First-principles data

Q: What does PBEsol give for the band of the Si-O stretch of OH bonded to Si (mixed with the motion of the slab's own bonds; the higher in wavenumber of 2 such; one mode per cell) at the reacting site before the step O-MoCl4* + H2O → O-MoCl3(OH)* + HCl (earlier: MoCl5 binds at O-H and loses Cl as HCl) on α-cristobalite SiO2(101) with 4.9 single silanols per nm² (1.6 nm² cell)?
A: The mean bond distance of the stretching bonds is 1.632 Å.

Q: What does HSE06 give for Sn_Ga near the interface of an a-SiO2 layer on a-InGaZnO4 (model #2) (a-InGaZnO4 side, 4.8 Å from interface 1, site with 5 O nearest neighbors) (remark: one site in one model)?
A: The total spin magnetization in charge state +1 is 0.00 μ_B, the closest-neighbor bond length of the Sn atom, to O, charge state +1 is 1.962 Å and the net atomic charge on the Sn atom from IAO population analysis, charge state +1 is 1.76 e.

Task: estimate the TASK on r2SCAN+rVV10 geometries result for 2H-MoSe2 (P63/mmc) with Ru on 4.17% of the Mo sites (6.7×10²⁰ cm⁻³) (bulk layered crystal, periodic array of neutral dopants, at the undoped r2SCAN+rVV10 lattice, site symmetry mm2, no spin-orbit coupling) (remark: not checked against measurements; another form is close in energy, and other methods may prefer it).
Answer: calculated centroid of the second-lowest in-gap impurity band, measured from the valence band maximum 1.11 eV, calculated second-lowest in-gap impurity band bottom above the VBM 0.99 eV, calculated E_top of the second-lowest in-gap impurity band − E_VBM 1.18 eV, fractional occupancy of the second-lowest impurity band within the band gap 0.0 %, second-lowest in-gap impurity-band weight on Ru 24 % and Ru-neighbor share of the second-lowest in-gap impurity band 12 %

Task: estimate the r2SCAN+rVV10 result for one CO2 molecule in amorphous GeSe2 (at one cell's lowest site, centred 3.14 Å from the nearest atom of the undisturbed glass, closest contact C to Se 3.28 Å, at rest) (remark: a learned potential made the glass).
Answer: 7th largest harmonic wavenumber of the guest species with the host immobilized 60 1/cm and 8th largest harmonic wavenumber of the guest species with the host immobilized 40 1/cm

Task: estimate the TASK on r2SCAN geometries result for Mg-doped 4H-SiC (P6₃mc, 1.3×10²¹ cm⁻³, 2.78% of Si sites substituted) (ordered array of neutral impurities on quasi-cubic (k) sites, 4 nearest-neighbor C, pure host's r2SCAN lattice, local symmetry 3m, spin-orbit coupling neglected) (remark: not checked against measurements; another form is close in energy, and other methods may prefer it).
Answer: magnetic moment per dopant atom 2 μ_B, Mg magnetic moment 0.05 μ_B and magnetic moment on the ligands of Mg 0.76 μ_B

Task: estimate the r2SCAN+rVV10 on rescaled rev-vdW-DF2 geometries result for substitutional Sn at a top-layer Si site of the Si-terminated ZrSi2(021) surface (axes c < a < b) (remark: the same calculation in rev-vdW-DF2 missed its lab check on pure metals).
Answer: formation energy of substitutional Sn on the Si site (relative to bulk solid α-Sn and Si) -0.20 eV and E_segr from a like site at 5.6 Å depth to this site (negative if exothermic) -1.54 eV

Q: What does r2SCAN+rVV10 give for Mg-substituted ZnS in the zinc blende structure, with a Mg cation site fraction of 25% (unstressed, disorder represented by a single Zn36Mg12S48 quasirandom cell)?
A: The effective coordination number (ECN) of Zn is 4.0, the d_mean(Zn), bond length is 2.334 Å, the effective coordination number (ECN) of Mg is 4.0, the d_mean(Mg), bond length is 2.421 Å, the effective coordination number (ECN) of S is 4.0 and the d_mean(S), bond length is 2.353 Å.

Q: What does r2SCAN+rVV10 give for the reaction NH2* → NH* + H* (ligand's decomposition on a metal; following NH3 → NH2* + H) on bare Ir(111) (1.02 nm² cell)?
A: The TS bond length of the N–H bond that is cleaved is 1.36 Å and the lower bound on ν‡ (imaginary mode, absolute value) is 1151 1/cm.

Q: What does rev-vdW-DF2 give for H abstraction from the hfac ligand, Rh(hfac)(CO)2* → Rh(CF3C(O)CC(CF3)O)(CO)2* + H*, on O-covered Rh(111) (7.6 nm⁻²) (1.57 nm² cell, hfac: hexafluoroacetylacetonate) (remark: this method missed its lab check on clean surfaces' barriers; the layer rearranges into a higher form than its reference, and a lower one may exist; the layer has a lower arrangement that the search missed; the barrier may be too high, as the path starts above the reactants' lowest state; the surface itself rearranges; the search may have missed a lower arrangement of the layer)?
A: The activation energy from the adsorbed reactant is 2.51 eV.

Q: What does HISS give for the F_O–Li_Zn complex in monoclinic InGaZnO4 (P2/m) (cation-ordered structure, O site coordinated by 3 In + 1 Zn (mean distance 2.12 Å), total magnetic moment 2 μB for q = +2 and 1 μB for q = +1) (remark: such barriers missed their lab check, and real ones can be far lower)?
A: The classical hole capture barrier at charge +1 from the configuration coordinate diagram is 0.15 eV.

Task: estimate the PBEsol result for diffusion of the pair of substitutional P and a vacancy on Al sites along the coincidence interface of Al3Sc(111) with O-terminated α-quartz SiO2(0001) (surface cell ratio 3:4, misorientation 30°, ε1 = 1.7% and ε2 = 1.7% in SiO2) (remark: the same calculation in r2SCAN missed its lab check; an idealized interface; a lower structure may exist).
Answer: diffusion barrier along [10-1] 2.21 eV, diffusion barrier along [-12-1] 2.21 eV, lowest activation energy for migration along the boundary minus that in the bulk 1.06 eV and migration barrier in the easiest direction minus the bulk's, plus the segregation energy -1.54 eV

Q: What does CCSD(T)//ωB97X-D3(BJ) give for gaseous MgCl(NHtBu) (name: (tert-butylamido)chloromagnesium) (remark: not checked against measurements)?
A: The first vertical ionization energy is 8.19 eV, the adiabatic ionization potential is 7.93 eV, the adiabatic electron affinity is 0.67 eV and the vertical detachment energy of the anion is 1.37 eV.

Q: What does r2SCAN ΔSCF give for the Cl_O–Sr_Zr complex in m-ZrO2 (charge -1, on the O site with 3 Zr at 2.05 to 2.16 Å, atom: Cl with 4 Zr at 2.45 to 3.27 Å, 9 O at 2.60 to 3.02 Å and 1 Sr at 2.75 Å, part of the defect) (remark: such values missed their lab check, which had only other elements)?
A: The Cl 2p core-level shift with respect to Cl_O in the +1 charge state is -0.56 eV, the initial-state term of ΔEB(Cl 2p) (reference: Cl on the O site, defect charge +1) is -0.61 eV and the final-state screening term in ΔEB(Cl 2p) relative to Cl_O(q = +1) is 0.05 eV.

Task: estimate the ωB97M-V/SMD//B3LYP-D4 result for acid hydrolysis of the Ge–O bond in the GeO2 cluster model Ge(OGeH3)2(OH)-OGeH3 by aqueous H3O⁺ (3 additional explicit water molecules, 1 M etchant, associative mechanism) (remark: this method missed its lab check; in ωB97M-V/SMD it lies below a neighboring minimum, so is no barrier from that side; probably too high, as the hydronium must stay beside the bond).
Answer: free energy of the hydrogen-transfer transition state TS2 with respect to the isolated reactants at 25 °C 44.7 kJ mol⁻¹

Q: What does rev-vdW-DF2 give for CH3CHCH3(ads) → CH3CCH3(ads) + H(ads) on Al/Cu-terminated η2-CuAl(001) in the b < c < a axis setting (remark: this method missed its lab check)?
A: The activation energy from the adsorbed reactant is 1.58 eV.

Q: What does r2SCAN-D4/SMD//B3LYP-D4 give for the aqueous cleavage of the Ga-O bond of Ga(OH)2(H2O)-OSi(OH)3 (a cluster model of a silicate of Ga) by HF with H3O⁺ (3 further explicit waters, etchant at 1 mol/L, its parts already together, a path on which the metal first binds the new group) (remark: this method missed its lab check; includes the metal's uptake of water; the metal may hold too few waters; forms with a further bridge, which can be much lower, were left out)?
A: The G(product complex) − G(separated reactants) at 25 °C is -45.3 kJ mol⁻¹.

Task: estimate the r2SCAN on HSE06 geometries result for Ge on Y's site next to interstitial H in cubic Y2O3 (Ia-3) (charge +1, spin 1/2, on the Y site with 6 O at a mean 2.28 Å, about C1 symmetry, nucleus: O with 3 Y at 2.23 to 2.25 Å, 2.59 Å from the atom with the most spin) (remark: this charge is never the stable one).
Answer: ¹⁷O nuclear quadrupole coupling e²Qq/h -1.39 MHz and ∫(ρ↑ − ρ↓) dV over the atom's Voronoi cell 0.083 electrons

Q: What does TASK on r2SCAN+rVV10 geometries give for Tc-doped 2H-WS2 (P63/mmc) with 4.17% of W sites substituted (7.7×10²⁰ cm⁻³) (bulk vdW solid, neutral dopant array, undoped-host lattice parameters from r2SCAN+rVV10, site point group mm2, SOC off) (remark: not checked against measurements; another form is close in energy, and other methods may prefer it)?
A: The EC at 0.25 of K→H minus E_CBM (undoped host) is 0.023 eV and the shift on doping of the conduction valley located 0.25 of the way from K to H relative to the conduction band minimum is -0.025 eV.

Q: What does r2SCAN on HSE06 geometries give for Li on C's site in C (Fd-3m) (charge +1, spin 1, about C3v symmetry, nucleus: C with 3 C at 1.51 Å and 1 Li at 2.24 Å, 2.78 Å from the atom with the most spin) (remark: may be spin-contaminated; in a test radical the isotropic part was over 25% off the all-electron value)?
A: The isotropic ¹³C hyperfine coupling constant is -38.0 MHz and the dipolar part of the ¹³C hyperfine interaction, (A∥ − A_iso)/2 is -15.9 MHz.

Task: estimate the DD-PBE0 on HSE06 geometries result for the Sr_Hf–V_O complex in HfZrO4 (Pc) (polar orthorhombic phase, Hf and Zr in alternate (001) planes, charge -1, spin 1/2, on the O site with 2 Hf and 1 Zr at a mean 2.11 Å, about C1 symmetry, nucleus: Zr with 6 O at 2.03 to 2.24 Å, with the most spin) (remark: the isotropic part is numerically unsure by about 3 MHz; the isotropic part lacks core polarization).
Answer: ⁹¹Zr Fermi contact term A_iso -102 MHz

Q: What does HSE06 on r2SCAN geometries give for a Zn atom (with a share of the trapped electrons; neighbours O at 1.90, 1.94 and 1.99 Å; nearest metal In at 2.54 Å; 2.31 Å from the defect) at interstitial H (charge -1; as a hydroxyl; nearest metals Zn at 2.3 Å, Zn at 2.5 Å, In at 2.6 Å, In at 2.6 Å and In at 2.8 Å) in indium zinc oxide (amorphous, 1 In per 2 Zn) (remark: such values missed their lab check; a learned potential made the glass; it may ionize in a larger cell; metals trap two of the electrons, and in HSE06 such forms are almost never as stable as charge +1; includes a lasting rearrangement of the glass)?
A: The C_Q(⁶⁷Zn) is -13.1 MHz and the electric field gradient asymmetry parameter is 0.55.

Task: estimate the PBEsol on r2SCAN geometries result for vacancy-assisted In migration in hexagonal Pd2Si (P-62m) (substitutional on the Pd site, paired with V_Pd) (remark: not checked against measurements; the host rearranges differently round the pair and the lone vacancy).
Answer: Eb(solute–vacancy), with Eb > 0 for attraction 0.17 eV

Q: What does rev-vdW-DF2 on r2SCAN+rVV10 geometries give for the reaction Si-O + H2S → Si-SH + H-O of one molecule with one Si-O bond in non-crystalline HfSiO4 (bond with min. ETS among those tested) (remark: barely checked against measurements; a learned potential made the glass; probably about 0.2 eV too low, to judge by coupled cluster on molecules; the search is unsure in glasses with a metal; the molecule may have easier ways to react; the attacked bond doesn't fully break; a higher saddle may lie on the way; includes the molecule's move from another atom, where it may react more easily)?
A: The barrier to reaction from the molecule's energetically most favourable state beside the bond is 0.57 eV.

Q: What does r2SCAN on HSE06 geometries give for Sr on Hf's site next to Ta on Hf's site in monoclinic HfO2 (P21/c) (charge 0, spin 1/2, about C1 symmetry, nucleus: O with 2 Hf at 2.03 to 2.09 Å, 1 O at 2.08 Å and 1 Sr at 2.37 Å, with the most spin)?
A: The ¹⁷O nuclear quadrupole coupling e²Qq/h is -8.14 MHz and the ∫(ρ↑ − ρ↓) dV over the atom's Voronoi cell is 0.520 electrons.

Q: What does HSE06 on r2SCAN+rVV10 geometries give for a two-layer HfSSe on HfSe2 heterostructure in the AbC AcB stacking, with Se-Hf-S sequence from the bottom in the top layer (atomic planes listed from the bottom, A/B/C for anions, layers strained to share one in-plane unit cell) (remark: not checked against measurements)?
A: The calculated band gap is 1.14 eV.

Task: estimate the harmonic transition-state theory on RPBE//rev-vdW-DF2 result for Al(C2H5)Cl2* dissociation to AlCl2* + C2H5* on NiAl(100)-Al.
Answer: log10(kf/s⁻¹) at 200 °C 4.7, log10(kf/s⁻¹) at 300 °C 6.0, log10(kf/s⁻¹) at 400 °C 6.9, common logarithm of the rate constant of the back reaction in s⁻¹ per site, at 300 °C and unit coverages 5.7 and log10 of the reactive sticking coefficient at 300 °C 0.0

Task: estimate the r2SCAN-D4/SMD//B3LYP-D4 result for the In-O bond-breaking step in wet etching of In2O3 (modeled by the InCl2(H2O)-OIn(OH)2(H2O) cluster) by liquid water (neat H₂O, hydrolytic route, 3 added explicit H₂O) (remark: this method missed its lab check; includes the metal's uptake of water; the metal may hold too few waters; forms with a further bridge, which can be much lower, were left out).
Answer: G_rel of the reactant complex (RC) at 25 °C, with the infinitely separated reactants set to zero -65.3 kJ mol⁻¹, ΔGTS relative to the free reactants for In–O bond scission at 25 °C -29.4 kJ mol⁻¹ and G(product complex) − G(separated reactants) at 25 °C -41.8 kJ mol⁻¹

Task: estimate the ωB97M-V/SMD//B3LYP-D4 result for the HF-mediated splitting of the In–O bond in the In(OH)2(H2O)-OSi(OH)3 cluster model of indium silicate in aqueous media (with 3 extra explicit water molecules and 1 M etchant, route where the new group first attaches to the metal) (remark: this method missed its lab check; includes the metal's uptake of water; the metal may hold too few waters; forms with a further bridge, which can be much lower, were left out).
Answer: G_rel of the reactant complex (RC) at 25 °C, with the infinitely separated reactants set to zero -54.7 kJ mol⁻¹ and G_rel of the 1st TS (forming In–F bond, 25 °C, zero at separated reactants) -27.9 kJ mol⁻¹

Task: estimate the PBEsol result for Sb randomly substituted for Si in orthorhombic TiSi2 (Fddd) (concentration 4% on the silicon sublattice, 2.9 per 100 sites overall).
Answer: crystallographic density Dx 4.40 g/cm^3 and volumetric strain with respect to the ideal crystal with an equal number of sites (error bar of at least 0.5 percentage points) 2.2 %

Q: What does r2SCAN+rVV10 give for the etch step CH3Cl(g) → CH3 (on 1 Ge) + Cl (on 1 Si) (CH3Cl breaking its C-Cl bond) on bare Si0.5Ge0.5(100) with buckled dimers (p(2×2)) (cell area 1.22 nm²) (remark: its k-points omit Γ, so the gap may be too wide; one random arrangement of the alloy)?
A: The highest occupied level of the slab relative to the vacuum level before reaction is -5.29 eV and the lowest unoccupied level of the slab relative to the vacuum level before reaction is -4.72 eV.

Q: What does BEEF-vdW on rescaled rev-vdW-DF2 geometries give for atomic sulfur incorporated interstitially just below the (100)-oriented Pd surface (S areal density 1.6 nm⁻², energetically preferred site in the top 2.15 Å of the solid) (remark: the same calculation in rev-vdW-DF2 missed its lab check on pure metals; a host atom moved far off its site)?
A: The sulfur absorption energy from H2S gas with release of H2 gas (positive = endothermic) is -0.24 eV and the relative energy vs. surface S is 1.82 eV.

Task: estimate the LC-ωPBE-D3(BJ)/SMD//B3LYP-D4 result for the aqueous cleavage of the Sn-O bond of Sn(OH)3-OIn(OH)2(H2O) (a cluster model of an oxide of In, Ga, Zn or Sn, such as IGZO or ITO) by oxalic acid (with 3 extra explicit water molecules and 1 M etchant, route where the new group first attaches to the metal) (remark: this method missed its lab check; includes the metal's uptake of water; the metal may hold too few waters; forms with a further bridge, which can be much lower, were left out).
Answer: G_rel of the reactant complex (RC) at 25 °C, with the infinitely separated reactants set to zero -50.2 kJ mol⁻¹, G_rel of the 1st TS (forming Sn–O bond, 25 °C, zero at separated reactants) -41.8 kJ mol⁻¹, Gibbs energy with respect to the infinitely separated reactants of the intermediate with the bond intact and a new group other than water coordinated to the metal at 25 °C -104.4 kJ mol⁻¹, Gibbs energy of the Sn–O cleavage/H-transfer transition state TS2 at 25 °C relative to the reactants at infinite separation -30.8 kJ mol⁻¹ and G(product complex) − G(separated reactants) at 25 °C -91.0 kJ mol⁻¹